DFT results

Q: What does r²SCAN give for Mo2PtRh6 [C2/m]?
A: The Drude plasma frequency is 3.90 eV, the Fermi-surface rms average of vF is 3.08 ×10⁵ m/s, the λ × ρ0 is 11.3 ×10⁻¹⁶ Ω m², the ħω_p,min is 3.63 eV, the maximum Drude plasma frequency is 4.05 eV and the ρλ along the most favorable axis is 10.1 ×10⁻¹⁶ Ω m².

Q: What does r²SCAN give for PdSeSi [Pca21]?
A: The calculated minimum vertical gap between the valence and conduction bands is 0.69 eV.

Task: estimate the r²SCAN result for BaGa4Ge3 [P4/mmm].
Answer: volume-normalized absorption cross section of a small nanosphere in water (400–700 nm) 9.7 μm²/μm³ and volume-normalized absorption cross section of a small nanosphere in water (700–1350 nm) 3.1 μm²/μm³

Q: What does r²SCAN give for F7GeY [P21/c]?
A: The mean Y Bader volume is 11.8 Å³, the mean Ge Bader volume is 5.4 Å³ and the mean F Bader volume is 13.9 Å³.

Task: estimate the r²SCAN result for BaPt4Sn12 [Im-3].
Answer: mean Ba Bader volume 27.0 Å³, mean Pt Bader volume 25.5 Å³ and mean Sn Bader volume 25.1 Å³

Task: estimate the r²SCAN+rVV10 result for C15H15ClF3NO3S [P-1].
Answer: nearest-neighbour bond length d(H–N) 1.02 Å, nearest-neighbour bond length d(C–H) 1.08 Å, nearest-neighbour bond length d(C–O) 1.22 Å, nearest-neighbour spacing d(C–C) 1.33 Å, nearest-neighbour bond length d(C–F) 1.34 Å and nearest-neighbour bond length d(C–N) 1.38 Å

Q: What does r²SCAN+rVV10 give for 2H-vanadium(IV) selenide?
A: The separation of the two highest valence bands in the VBM spin channel is 0.39 eV.

Task: estimate the r²SCAN result for Y8FeAg2 [C2/m].
Answer: net magnetization 0.00 μB/atom

Task: estimate the r²SCAN result for Au8SiSn2 [C2/m].
Answer: nearest-neighbour bond length d(Au–Si) 2.49 Å and nearest-neighbour bond length d(Au–Sn) 2.74 Å

Task: estimate the r²SCAN result for ScPd4Ga2Al [R-3m].
Answer: mean Bader effective charge QB of Sc 1.63 e, mean Bader effective charge QB of Pd -1.03 e, mean Bader effective charge QB of Ga 0.32 e and mean Bader effective charge QB of Al 1.85 e

Q: What does r²SCAN give for β-copper tetraborate?
A: The single-crystal elastic constant C44 is 162 GPa, the single-crystal elastic constant C55 is 149 GPa and the single-crystal elastic constant C66 is 120 GPa.

Q: What does r²SCAN give for Ta5W2 [R-3m]?
A: The mean Bader effective charge QB of Ta is 0.35 e and the mean Bader effective charge QB of W is -0.88 e.

Task: estimate the r²SCAN result for GdZn2 [Imma].
Answer: Drude plasma frequency 3.81 eV, Fermi-surface rms average of vF 3.99 ×10⁵ m/s, λ × ρ0 15.1 ×10⁻¹⁶ Ω m², ħω_p,min 3.51 eV, maximum Drude plasma frequency 4.08 eV and ρλ along the most favorable axis 14.0 ×10⁻¹⁶ Ω m²

Task: estimate the r²SCAN+U result for CuLa2NiO6 [R-3].
Answer: resistivity–mean free path product along the worst axis 32.0 ×10⁻¹⁶ Ω m² and degree of spin polarization of the current -100 %

Task: estimate the r²SCAN result for YCu11Zn [C2/m].
Answer: nearest-neighbour spacing d(Cu–Cu) 2.39 Å, nearest-neighbour bond length d(Cu–Zn) 2.39 Å and nearest-neighbour bond length d(Y–Cu) 3.00 Å

Task: estimate the r²SCAN result for Ca3Cu2Pt7 [R-3m].
Answer: resistivity–mean free path product along the worst axis 25.2 ×10⁻¹⁶ Ω m²

Q: What does r²SCAN+rVV10 give for BaInBi3 [Pmn21]?
A: The imaginary dielectric function ε2 (interband only) at 3 eV is 16 and the imaginary dielectric function ε2 (interband only) at 5 eV is 5.3.

Q: What does r²SCAN give for GeMn2Ni [F-43m]?
A: The Ni local moment is 0.18 μB and the Ge local moment is 0.04 μB.

Task: estimate the r²SCAN result for Pd2CuAl [I4/mmm].
Answer: nearest-neighbour bond length d(Pd–Al) 2.62 Å and nearest-neighbour bond length d(Pd–Cu) 2.62 Å

Task: estimate the r²SCAN result for Hf5Ni2Ir [I4/mcm].
Answer: reflectivity (450 nm) 49 %, reflectivity (550 nm) 53 %, reflectivity (633 nm) 55 % and reflectivity (650 nm) 55 %

Task: estimate the r²SCAN result for Al3Hf3MnSi2 [P-62m].
Answer: absolute value of eQV_zz/h at the manganese nucleus 2.62 MHz, position of the highest-frequency peak in the manganese NQR spectrum 0.701 MHz, EFG tensor eigenvalue Vzz for Al -2.18 ×10²¹ V/m², electric field gradient asymmetry η at the aluminum nucleus 0.37, absolute value of eQV_zz/h at the aluminum nucleus 7.72 MHz and position of the highest-frequency peak in the aluminum NQR spectrum 2.26 MHz

Q: What does r²SCAN give for the 121Sb Mössbauer spectrum of CoRhSb6 [C2/m]?
A: The site-averaged isomer shift δIS (rel. to InSb) is -0.57 mm/s.

Q: What does r²SCAN give for InTi2 [I4/mmm]?
A: The K0 is 106 GPa.

Q: What does r²SCAN give for Ga2Sc5Sn [I4/mcm]?
A: The nearest-neighbour spacing d(Ga–Ga) is 2.76 Å, the nearest-neighbour bond length d(Sc–Ga) is 2.83 Å and the nearest-neighbour bond length d(Sc–Sn) is 3.08 Å.